1. orthorhombic H1 Nb3 Sn1 (#40), face: (1 1 0), rich: Sn: r²SCAN surface formation energy of the most stable termination of the (110) facet at the upper limit of the tin chemical potential 1.45 J/m2, work function of the most stable (110) termination in the Sn-rich limit 4.17 eV